Simulation summary

| Compound | Space group | Functional | Remark | Magnetization M [μB per atom] |
|---|---|---|---|---|
| layered monoclinic GeSe$_{2}$ | - | r2SCAN+D4 | - | 0.00 |
| B$_{6}$As | R$\bar{3}$m, rhombohedral | DFT (r2SCAN) | - | 0.00 |
| MoKO$_{3}$ | Pm$\bar{3}$m, cubic | r2SCAN+rVV10 | the magnetic order is undecided | 0.03 |
| NiLi$_{2}$O$_{3}$ | C2/m, monoclinic | r2SCAN+U | - | 0.00 |
| Ni$_{4}$O$_{3}$ | Pm$\bar{3}$m, cubic | DFT (r2SCAN) | - | 0.00 |
| Bi$_{4}$Ni$_{4}$Y$_{5}$CsTe$_{2}$ | P3m1, trigonal | r2SCAN+rVV10 | - | 0.00 |
| Li2CuPO4 | Cmcm | hybrid DFT (HSE06) | - | 0.00 |
| TlIn2(BO3)3 | C2/c | r2SCAN+rVV10 | - | 0.00 |
| Pd$_{6}$Lu$_{7}$ | Pmm2, orthorhombic | r2SCAN+rVV10 | the magnetic order is undecided | 0.00 |
| WPb$_{3}$N$_{4}$ | I$\bar{4}$3m, cubic | hybrid DFT (HSE06) | - | 0.00 |
| Ga$_{2}$ZnZr | I4/mmm, tetragonal | DFT (r2SCAN) | - | 0.00 |
| La$_{5}$Sb$_{4}$Te$_{3}$ | I4/mmm, tetragonal | r2SCAN+rVV10 | - | 0.00 |
| InTlSb$_{2}$ | I$\bar{4}$2d, tetragonal | r2SCAN+rVV10 | - | 0.00 |
| In18WN20 | P21/m | DFT (r2SCAN) | - | 0.00 |
| InSr$_{7}$ | Cmcm, orthorhombic | DFT (r2SCAN) | - | 0.21 |
| TaO$_{5}$As | Cmc2$_{1}$, orthorhombic | DFT (r2SCAN) | - | 0.00 |